Pt2AgS4 (P2/m, No. 10); MACE-MPA-0 (machine-learned potential) (remark: without LO-TO splitting); highest optical phonon frequency at Γ: 360 cm^-1
Co4Al3Ni3 (P3m1); PBEsol; volume per atom: 11.5 Å³/atom
SrTiV2O8 (P-3m1, No. 164), +1.2% isotropic strain within the (11-20) plane; PBEsol; electron band mass: 1.04 m_e
HfCuSn (P63/mmc); LDA (remark: doubtful: it includes the strain energy of another functional's geometry); E_f: -0.28 eV atom⁻¹